First-principles data

Task: estimate the WC result for monoclinic SnGePb3Si3 [Cm, #8].
Answer: density of states within about 0.4 eV of the Fermi level 0.180 states/eV per atom

Task: estimate the r2SCAN result for Cd(Cu) in rhombohedral Ag7Cu2 [R-3, #148] (sublattice concentration 1/8).
Answer: lattice constant a 4.947 Å, lattice constant c 20.74 Å, mean distance from the doped site to its 12 nearest neighbours 2.889 Å and change in volume per atom 1.314 %

Task: estimate the PBEsol result for hexagonal NbMoRuC [P-6m2, #187].
Answer: computed band gap 0.00 eV

Q: What does optB88-vdW give for a (110)-oriented slab of Ru4RhAl5 (≈9-Å-thick layer, film plane {310} in the underlying cubic frame, outermost Al exchanged for Pt)?
A: The work function is 5.19 eV.

Q: What does PBEsol give for Mg(Se)^0 (site 2 of 2) in tetragonal MgMnSe2O8 [I-4m2, #119] (36 atoms per supercell)?
A: The net spin moment of the cell is 11 μB.

Task: estimate the r2SCAN result for cubic AgTeCl6 [Fm-3m, #225].
Answer: density 2.856 g/cm³, mean distance to the nearest neighbour 2.488 Å, lattice constant a 10.14 Å and mean distance from Cl to its nearest neighbour 2.472 Å

Q: What does PBEsol give for silicon-III?
A: The lattice constant a is 6.607 Å.
As measured, Si (Ia-3) has a = 6.64 Å (dense form, cubic).

Task: estimate the WC result for As(Se) in tetragonal MgCdSe2 [P-4m2, #115] (sublattice concentration 1/16) (remark: doubtful: it includes the strain energy of another functional's geometry).
Answer: substitution energy 2.63 eV

Q: What does LDA give for cubic HfMnIrRh(110) surface [F-43m, #216] (8.9-Å-thick slab)?
A: The computed band gap is 0.00 eV.

Task: estimate the r2SCAN result for MgGaAlS3Se [Cm].
Answer: lattice constant a 10.48 Å, lattice constant b 7.791 Å, lattice constant c 7.854 Å, density 3.068 g/cm³, mean distance to the nearest neighbour 2.294 Å and β of the conventional cell 90.78 °

Q: What does r2SCAN give for Ru(Al)^0 in orthorhombic Ti3Ru4Al [Pmmm, #47] (32-atom cell, chemical potentials of the pure elements)?
A: The defect formation energy is 2.66 eV.

Task: estimate the LDA result for orthorhombic SnGeTe3 [Ima2, #46].
Answer: density of states within about 0.4 eV of the Fermi level 0.368 states/eV per atom